Calculated properties

## OH-terminated amorphous Ta2O5 (4.7 OH nm⁻²), reaction OH* + BuPO3H2 → O2P(OH)Bu* + H2O (BuPO3H2 = butylphosphonic acid), 1.27 nm² surface unit cell
r²SCAN+rVV10 results
remark: not checked against measurements; one patch of a glass that a learned potential made; the slab has a lower form
ΔE, separated reactants → adsorbed products: -2.24 eV
ΔEr for non-interacting reactants going to non-interacting products: -0.89 eV
by-product desorption energy: 1.35 eV

## SiO2(101) (α-cristobalite) with 4.9 F nm⁻², etch step (*O)2SiF2 + H(g) → (*O)SiHF2 + *O• (H• breaking the Si-O back bond, from the Si side; once the site has reacted with 1 HF), surface unit cell of 1.63 nm²
RPBE//r²SCAN+rVV10 results
remark: not checked against measurements; other bonds change too
energy of the product relative to the separated reactants: 1.41 eV

## clean W(110) surface, reaction Hf(NMe2)4 → C8H23HfN4* + H* (by C-H scission; Hf(NMe2)4 = tetrakis(dimethylamido)hafnium) at a full inhibitor layer of trimethoxy(propyl)silane (bound by Si(nPr)(OMe)3 → SiC5H13O2* + CH2O* + ½ H2; 2.0 per nm²), 1.48 nm² surface unit cell
optB88-vdW//r²SCAN+rVV10 results
remark: not checked against measurements; the inhibitors move aside, over an unknown barrier
ΔE, separated reactants → adsorbed products: -0.27 eV

## clean Ru(0001) surface, reaction Ru(tmm)(CO)3 → Ru(tmm)(CO)2* + CO* (Ru(tmm)(CO)3 = tricarbonyl(trimethylenemethane)ruthenium) at a full inhibitor layer of trichloro(propyl)silane (bound by Si(nPr)Cl3 → SiC3H7Cl* + 2 Cl*; 1.3 per nm²), 1.57 nm² surface unit cell
rev-vdW-DF2//r²SCAN+rVV10 results
remark: not checked against measurements; the inhibitors move aside, over an unknown barrier
ΔE, separated reactants → adsorbed products: -3.03 eV

## otherwise hydrogen-terminated Si(001) 2x1 surface with rebonded SB-type steps, reaction SiH2Cl* + H* → SiH2* + HCl(g) (elimination from an adsorbed fragment; the group's Cl leaves with the other site's H, and its Si atom bonds to that site) at two neighbouring rebonded atoms at a step's foot (Si-SiH2Cl and Si-H), surface cell area 4.73 nm²
ωB97M-V//r²SCAN+rVV10 with a CCSD(T) cluster correction results
remark: not checked against measurements
E_rxn to fully separated products: 2.18 eV
reaction energy to the adsorbed products, before desorption: 1.97 eV
product desorption energy: 0.21 eV

## the reaction chain-C6* → 2 CCC* on Al-terminated γ-TiAl(110), chain-C6: a chain of bare carbon atoms
optB88-vdW//rev-vdW-DF2 results
remark: not checked against measurements
reaction energy with each species adsorbed separately: -0.48 eV

## the reaction Ir(EtCp)(cod)* + H* → Ir(cod)* + EtCpH* on Ir(111), EtCpH: 1-ethylcyclopentadiene, cod: 1,5-cyclooctadiene
r²SCAN+rVV10//rev-vdW-DF2 results
remark: this method puts whole depositions too far uphill
reaction energy with each species adsorbed separately: -2.71 eV

## F–P bond cleavage in PF* to form F* and P* on Ni-terminated δ-Ni2Si(100) (axis convention b < a < c)
optB88-vdW//rev-vdW-DF2 results
remark: not checked against measurements; the surface itself rearranges
reaction energy with each species adsorbed separately: -0.62 eV

## loss of one H atom from adsorbed CHCHCHCHCHCHCHCH to the Cu(111) surface, leaving CHCHCHCHCHCHCCH* and H*
optB88-vdW//rev-vdW-DF2 results
remark: not checked against measurements
reaction energy with each species adsorbed separately: 0.61 eV

## cyclo[C(CH2CH3)(O)CCHCHCHCH]* + O* → cyclo[C(CH2CH3)(O)CCCHCHCH]* + OH* on Mo(321)
rev-vdW-DF2 results
remark: not checked against measurements
reaction energy with each species adsorbed separately: 0.05 eV

## bare TiN(100), reaction WCl5 → WCl4* + Cl*, 1.16 nm² cell
optB88-vdW//r²SCAN+rVV10 results
remark: not checked against measurements
ΔE, separated reactants → adsorbed products: -5.43 eV

## adsorbate-free m-HfO2(-111), etch step SF4(g) → F (on 1 Hf) + SF3 (on 2 Hf and 1 O) (SF4 breaking its S-F bond), surface unit cell of 1.31 nm²
HSE06-D3(BJ)//r²SCAN+rVV10 results
remark: not checked against measurements
energy of the product relative to the separated reactants: -2.86 eV

## cyclo[CH(O)CHCHCHCH]* → C5H5* + O* on the Ni(111) surface
RPBE//rev-vdW-DF2 results
remark: not checked against measurements
reaction energy with each species adsorbed separately: -1.07 eV

## reaction CH2C* → CH2* + C* on N-terminated ε-TaN(10-11)
RPBE//rev-vdW-DF2 results
remark: not checked against measurements
reaction energy with each species adsorbed separately: 0.49 eV

## BHOC(CF3)(CHC(CF3)(O))(a) → BOC(CF3)(CHC(CF3)(O))(a) + H(a) on rhodium(111)
RPBE//rev-vdW-DF2 results
remark: not checked against measurements
reaction energy with each species adsorbed separately: -0.08 eV

## CH3CH(CH3)NCH2(ads) → CH3CH(CH3)NCH(ads) + H(ads) on NiAl(110) with mixed Al/Ni termination
r²SCAN+rVV10//rev-vdW-DF2 results
remark: not checked against measurements
reaction energy with each species adsorbed separately: -0.37 eV